First-principles data

Crystal  Symmetry  Functional  Energy at which direct absorption first reaches 1 per micrometre [eV]  Calculated onset energy in excess of the band gap Eg [eV]  Energy at which direct absorption first reaches 10 per micrometre [eV]  Direct optical absorption coefficient α at λ = 589 nm [per μm]  Ideal solar cell efficiency for a 0.5 μm thick absorber with direct absorption only [%]
SrMn(AsO4)2  C2/m  r²SCAN+U shifted to the HSE06 gap  3.77  0.30  4.03  0.00  0.5
cupric selenate  C2221, orthorhombic  r²SCAN shifted to the HSE06 gap  3.92  0.14  4.15  0.00  0.1